Compound, Symmetry, System, Method, Theoretical band gap [eV]
PbZrO3, Pm-3m, on the lattice of PbTiO3, HSE06, 3.45